Mg3Zn5O8 in Amm2 by HSE06@PBE → theoretical smallest direct gap 3.362 eV